Calculated properties

hybrid DFT (HSE06) gives Au on Al's site in wurtzite AlN in P63mc (charge -1, spin 1/2, about C3v symmetry, nucleus: Au with 4 N at 2.15 to 2.20 Å, part of the defect and with the most spin) (remark: transition-metal guests' couplings missed their lab check; the orbital term is left out, and may be large) a ¹⁹⁷Au Fermi contact term a_iso of -109 MHz and a dipolar part T of the ¹⁹⁷Au hyperfine coupling (A∥ = a_iso + 2T) of 25.7 MHz.
r2SCAN on HSE06 geometries predicts that Au substituting for Ti in tetragonal strontium titanium oxide (charge 0, spin 1/2, about C1 symmetry, nucleus: Au with 6 O at 1.98 to 2.15 Å, part of the defect and with the most spin) (remark: transition-metal guests' couplings missed their lab check; this charge is never the stable one; some of the distortion may be the host's own; the orbital term is left out, and may be large) has a ¹⁹⁷Au Fermi contact term a_iso of -40.7 MHz and a dipolar part T of the ¹⁹⁷Au hyperfine coupling (A∥ = a_iso + 2T) of 18.6 MHz.
PBEsol on HSE06 geometries predicts that a substitutional Au dopant in cubic diamond (carbon) (charge +1, spin 1, about C3v symmetry, nucleus: Au with 7 C at 1.90 to 2.52 Å, part of the defect and with the most spin) (remark: transition-metal guests' couplings missed their lab check; the orbital term is left out, and may be large) has a ¹⁹⁷Au Fermi contact term a_iso of -33.7 MHz and a dipolar part T of the ¹⁹⁷Au hyperfine coupling (A∥ = a_iso + 2T) of -20.2 MHz.
hybrid DFT (HSE06) predicts that the Au-In pair (Au_Si–In_Si) in silicon (charge +1, spin 1/2, about Cs symmetry, nucleus: Au with 3 Si at 2.40 to 2.43 Å and 1 In at 2.73 Å, part of the defect, 2.4 Å from the atom with the most spin) (remark: transition-metal guests' couplings missed their lab check) has a ¹⁹⁷Au Fermi contact term a_iso of -38.8 MHz and a dipolar part T of the ¹⁹⁷Au hyperfine coupling (A∥ = a_iso + 2T) of 16.0 MHz.